Computed values

| compound | symmetry | case | method | remark | result |
|---|---|---|---|---|---|
| D019 WIr3 | - | Fe_W defect, 1 in 6 | DFT (PBEsol) | - | lattice constant a 5.477 Å; length of lattice vector c 4.380 Å; average of the 12 shortest interatomic distances from the doping site 2.723 Å; relative change in volume per atom -0.764 % |
| V2CdBr6 | C2/m | - | rVV10 | not the ground state | wavenumber of the lowest-lying optical phonon at the Brillouin zone centre (negative if imaginary) 38.08 cm⁻¹ |